Computed values

Formula, Space group, Case, Functional, Theoretical Eg [eV]
CuBC4N4, P-43m, "+2.4% biaxial strain in the (111) plane, other dimensions held", hybrid DFT (HSE06), 4.76
ordered Cs0.5Li0.5I, "P4/nmm, no. 129", -3% uniaxial strain along [001], hybrid DFT (HSE06), 4.88
alpha-titanium nitride bromide, -, -, r²SCAN+D3(BJ), 0.93
Sr6Pb2SO, "Fm-3m, no. 225", -, AM05, 0.00
MnCo, Pm-3m, +2.4% biaxial strain in the (110) plane, DFT-PBEsol, 0.00
BeInAlTeSe3, "P1, no. 1", -, optB86b-vdW, 1.21
Ba2Sb, "I4/mmm, no. 139", -, hybrid DFT (HSE06), 0.00
ScCuSi, P-62m, on the lattice of ScRuSi, hybrid DFT (HSE06), 0.00
CsNaLiF3, "I4mm, no. 107", -, DD-RSH-CAM+SOC, 12.27
V7W, I4/mmm, -, DFT-PBEsol, 0.00
B2NP, "P-4m2, no. 115", at 6 GPa, hybrid DFT (HSE06), 2.09
kesterite-type copper zinc tin sulfide, -, -4.5% uniaxial strain along [001], B1WC, 1.16